Simulation summary

Compound; Symmetry; Theory; Rigidity modulus [GPa]; Modulus of elasticity [GPa]; Lateral contraction ratio ν; Calculated density [g cm⁻³]; Bulk modulus of elasticity [GPa]; Universal anisotropy index (5G_V/GR + KV/KR − 6)
La2FeSi3; Fmmm; r2SCAN; 65.2; 157; 0.20; 5.32; 87.7; 0.12